Task: estimate the r2SCAN+rVV10 result for FeMn3S6 (space group No. 1).
Answer: shear modulus of elasticity 17 GPa and E-modulus 44 GPa

Q: What does r2SCAN meta-GGA give for Ga4SnSb2Se (space group I-42m)?
A: The shear modulus of elasticity is 31 GPa and the E-modulus is 77 GPa.